{"formula": "clean Pd(111) surface after uptake of 11.4 Cl atoms/nm²", "case": "reaction HCl(g) → Cl(surface) + 1/2 H2(g), 0.79 nm² cell", "xc": "r2SCAN+rVV10", "remark": "this method missed its lab check; a rebuilt layer, which a real surface needn't reach; its electronic state is in doubt; r2SCAN+rVV10's magnetism here may be an artefact", "mean energy of reaction for building up this coverage from zero [eV]": -0.49}
{"formula": "CH3C(O)CHCCH2(ads) → CH3CCHCCH2(ads) + O(ads) on Al/Cu-terminated η2-CuAl(001) in the b < c < a axis setting", "xc": "harmonic transition-state theory on r2SCAN+rVV10//rev-vdW-DF2", "remark": "the same calculation in rev-vdW-DF2 missed its lab check on barriers; the surface itself rearranges", "base-10 logarithm of the forward reaction rate constant in s⁻¹ at 200 °C": 2.3, "base-10 logarithm of the forward reaction rate constant in s⁻¹ at 300 °C": 4.0, "base-10 logarithm of the forward reaction rate constant in s⁻¹ at 400 °C": 5.3, "lg(k_rev/s⁻¹) at 300 °C, site-normalised, unit coverages": 2.4, "common logarithm of the reaction probability per molecule striking the surface from the gas at 300 °C": 0.0}
{"formula": "amorphous InGaZnO_x (In/Ga/Zn molar ratio 2/1/3)", "case": "O atom (bonded to 4 Zn; 2.51 Å from the defect) at interstitial H (charge +1; as a hydroxyl; nearest metals In at 2.5 Å, Zn at 2.6 Å, In at 2.6 Å, Zn at 2.7 Å and Zn at 2.8 Å)", "xc": "DFT-r2SCAN", "remark": "such values missed their lab check; a learned potential made the glass", "¹⁷O quadrupolar coupling constant C_Q [MHz]": -2.26, "electric field gradient asymmetry parameter": 0.75}
{"formula": "hafnium nitride", "sg": "Fm-3m", "case": "Nb interstitial (Nb_i)", "xc": "DFT-r2SCAN", "q_Bader(Nb) [e]": 0.62, "μ(Nb) [μB]": 0, "trace of the relaxation volume tensor [Å^3]": 28.3, "shortest niobium-nitrogen distance [Å]": 2.06, "shortest niobium-hafnium distance [Å]": 2.25}
{"formula": "wurtzite GaN with Ca on 12.5% of the cation sites and Ge on 12.5% of the cation sites", "case": "stress-free, one quasi-random Ga36Ca6Ge6N48 cell, uniform polarization reversal through the layered hexagonal structure", "xc": "r2SCAN+rVV10", "mean distance moved by the anions relative to the cations [Å]": 1.270, "mean effective charge of an anion over its switching displacement [e]": -3.00}
{"formula": "C-for-Si substitutional defect at the coincidence heterointerface between C54 TiSi2(001) and Si-terminated 3C-SiC(111)", "case": "one solute atom per 0.59 nm², matched at 3:7 surface cells, rotated by 10.7°, SiC strained by 1.6% and 1%, with a the shortest axis and c the longest", "xc": "RPBE", "remark": "the same calculation in r2SCAN missed its lab check; an idealized interface, with no sites tried inside the SiC; includes a transfer of charge that parted faces wouldn't have", "Rice-Wang change in work of separation per solute atom, solute on the SiC fracture surface (negative if embrittling) [eV]": 0.68}
{"formula": "hydroxylated monoclinic HfO2(-111) surface (2.3 terminal OH/nm², 2.3 bridging OH/nm²)", "case": "F atom (bonded to S; 2.6 Å above the adsorbate-free surface's top heavy atom) of intact adsorbed SF4, coverage 0.76 per nm²", "xc": "HSE06 ΔSCF on r2SCAN+rVV10 geometries", "remark": "not checked against measurements; partly dissociated, with a bond stretched by over 18%; at best metastable, as a reacted form is lower", "F 1s core-level shift relative to F bonded to S in gas-phase SF4 (heavy-atom neighbor at 1.56 Å) [eV]": -2.63}
{"formula": "amorphous InGaZnO_x (In/Ga/Zn molar ratio 2/1/2)", "case": "O atom (bonded to 2 In and 1 Ga; 3.57 Å from the defect) at interstitial H (charge +1; as a hydroxyl; nearest metals In at 2.5 Å, In at 2.5 Å, In at 2.7 Å, Zn at 3.0 Å and In at 3.3 Å)", "xc": "HSE06 on r2SCAN geometries", "remark": "such values missed their lab check; a learned potential made the glass", "¹⁷O quadrupolar coupling constant C_Q [MHz]": 5.07}
{"formula": "TiN(111), with a full layer of O in the places of the next N, and H on one O in three", "case": "reaction O-H* + SiH3(NiPr2) → O-SiH3* + HNiPr2 (first ligand exchange), 0.93 nm² cell", "xc": "transition-state theory on rev-vdW-DF2//r2SCAN+rVV10", "remark": "r2SCAN+rVV10 missed its lab check on barriers", "log10 of the rate constant in s⁻¹ from the adsorbed state at 100 °C": 5.5, "log10 of the rate constant in s⁻¹ from the adsorbed state at 200 °C": 7.0, "log10 of the rate constant in s⁻¹ from the adsorbed state at 300 °C": 8.0, "log10 of the rate constant in s⁻¹ from the adsorbed state at 400 °C": 8.6}
{"formula": "product complex of the gas-phase protolysis Sc(Me-amd)3 + CH3OH → Sc(Me-amd)2(CH3O) + HMe-amd", "case": "singlet; HMe-amd: N,N'-dimethylacetamidine, Me-amd: N,N'-dimethylacetamidinate", "xc": "PW6B95-D3(BJ)//ωB97X-D3(BJ)", "remark": "not checked against measurements", "enthalpy relative to the separated reactants at 298 K [kJ/mol]": -87.3}
{"formula": "Ir(100) with adsorbed cyclo-CH2CH2CHCHCH2CHCHCH", "xc": "optB88-vdW//rev-vdW-DF2", "remark": "the same calculation in rev-vdW-DF2 missed its lab check", "reaction energy of formation from gaseous CH4 and gaseous H2 [eV]": 5.36}
{"formula": "germanium", "sg": "Fd-3m", "case": "Ge-site Ni at a perfect (undissociated) screw dislocation, Burgers vector 1/2⟨110⟩, line along ⟨110⟩, core structure: glide set, reconstructed with a double period, one defect per 16.1 Å of line", "xc": "HSE06 on r2SCAN geometries", "remark": "the same calculation in r2SCAN missed its lab check in Si; an electronic state is unsure", "binding energy to the dislocation (positive = attractive) at a Fermi level 0.17 eV above the VBM [eV]": 1.22, "binding energy to the dislocation (positive = attractive) at a Fermi level 0.42 eV above the VBM [eV]": 1.07}